- (11-24)-oriented GaCuBa surface (P6_3/mmc): DFT (r2SCAN) γ_surf 0.6 J/m²
- Mg8Bi2O11 (C2): r2SCAN+U ΔH_f -2.6 eV/atom
- Bi4Sn2Ti12KSb8 (P6/mmm): r2SCAN+rVV10 mean surface energy of the equilibrium morphology 0.51 J/m², dominant facet family's share of the equilibrium crystal shape (ECS) area 69 %, equilibrium crystal shape (ECS) flatness 4.38, elongation of the equilibrium morphology 1, sphericity of the Wulff shape 0.66, formation energy of a 5 nm nanoparticle -0.306 eV/atom
- AlSbI4Br2 (P-1): r2SCAN+rVV10 mean atomic volume 39 A^3/atom
- Al5C3N (P63/mmc), (21-30) surface: DFT (r2SCAN) γ_surf 1.9 J/m²
- PdP2 (C2/c): hybrid DFT (HSE06) mean atomic volume 17 A^3/atom
- Zn3Be9As4Te6 (C222), gap: HSE06, wavelength: 589, thickness: 500: r2SCAN with independent particles and HSE06's gap variation of the optical absorption onset with polarisation 0.44 eV, α(589 nm) 1.33 per μm, photovoltaic efficiency limit for an absorber thickness of 500 nm 16.3 %, high-frequency dielectric constant ε_∞ in the independent-particle approximation 8.49
- (001)-oriented MgCu14O16 surface (P-1): r2SCAN+U+rVV10 ionization energy 6.7 eV
- (10-7)-oriented Sr5CuO9 surface (P2/m): r2SCAN+U+rVV10 (remark: may be polar) γ_surf 1.2 J/m²
- NbMgLi3O5 (P-1): DFT (r2SCAN) ρ 3.92 g/cm³, formation energy ΔE_cp relative to the most competing phases 7 meV/atom, E_coh 5.40 eV/atom
- CuAl2PN4 (Pmn21): DD-r2SCANH with spin-orbit coupling calculated bandgap energy 4.5 eV
- AlCu2MgSi3AsP8 (P-4), V_Cu[0] defect, Cu-rich chemical potentials: DFT (r2SCAN) formation energy 1.7 eV
- Ru8Sc10Ba3 (P4/mmm): DFT (r2SCAN) (remark: the magnetic order is undecided) net spin moment 0.0 Bohr magnetons per atom
- V2ZnO6 (Cmce): a fit to the RPA's screening (on r2SCAN's bands) screening parameter 1.35 Å⁻¹
- La3Sb5O12 (I-43m): hybrid DFT (HSE06) ΔH_f -2.2 eV/atom
- Cd2O2H2ClF (Pmc2_1): hybrid DFT (HSE06) calculated bandgap energy 4.1 eV
- W10Pb9BaO40 (I-4): DFT (r2SCAN) net spin moment 0.0 Bohr magnetons per atom
- ThCu2Cs2S4 (Pbam): hybrid DFT (HSE06) calculated minimum direct band gap 2.61 eV, calculated band-gap energy (incl. SOC) 2.58 eV, ρ 4.55 g/cm³, formation energy ΔE_cp relative to the most competing phases 71 meV/atom
- Mo2ScN3 (R32): DFT (r2SCAN) ΔH_f -1.0 eV/atom
- Tl2SiO5 (C2/c): DFT (r2SCAN) ρ 7.89 g/cm³, formation energy ΔE_cp relative to the most competing phases 23 meV/atom, E_coh 4.48 eV/atom
- CsLaY2F10 (I4/mmm): G0W0@r2SCAN calculated E_g^QP (G₀W₀) 11.69 eV
- In7AsP6 (R3), interstitial H: r2SCAN+rVV10, against HSE06's band edges deepest defect energy level (above the VBM or below the CBM, whichever is closer) 0.13 eV, donor level below the CBM 0.13 eV, acceptor ionisation energy (E_A − E_V) 1.13 eV, defect formation energy of interstitial hydrogen in the +1 charge state for E_F at the top of the valence band 0.92 eV
- WPd3 (P63/mmc), no spin: DFT (r2SCAN) ρ 14.05 g/cm³, E_coh 5.01 eV/atom, electronic density of states at the Fermi level N(E_F) 0.732 per eV per atom
- ZrP (Fm-3m), H_i defect: r2SCAN+rVV10 binding energy E_b of one inserted H atom -1.23 eV, volume change on inserting one H atom 2.9 Å^3, net cell magnetic moment change ΔM for one added H atom 0.00 Bohr magnetons
- TaRbN2 (Pna2_1): a fit to the RPA's screening (on r2SCAN's bands) screening parameter 1.24 Å⁻¹
- (01-14)-oriented Al4Zn2Au3Pd3 surface (P-3m1): DFT (r2SCAN) workfunction 4.8 eV
- ThCuCsSeS2 (Cmcm): DFT (r2SCAN) calculated minimum direct band gap 2.15 eV
- IrGa2Bi3O9 (P-3): QSGW E_g^dir (QSGW) 2.96 eV
- AlCuTm2 (P4/mmm): DFT (r2SCAN) mean atomic volume 21 A^3/atom
- AcTaO4 (Cmc21): DFT (r2SCAN) ρ 9.18 g/cm³, formation energy ΔE_cp relative to the most competing phases -86 meV/atom, E_coh 7.34 eV/atom
- ScMgCu2Ba4O5Te2F (P4/nmm): HSE06+D3 net spin moment 0.0 Bohr magnetons per atom
- MnAg2SiSe4 (Pmn2_1): r2SCAN+rVV10 ρ 5.25 g/cm³, formation energy ΔE_cp relative to the most competing phases 25 meV/atom, E_coh 3.64 eV/atom